{"compound": "Mg2ZnBN3", "space_group": "P63/mmc", "system": "-2.25% biaxial strain in the (0001) plane", "method": "HSE06", "electron effective mass [m_e]": 0.29}
{"compound": "C4H10", "space_group": "P21/c", "system": "at 3 GPa", "method": "mTASK", "electron effective mass [m_e]": 1.14}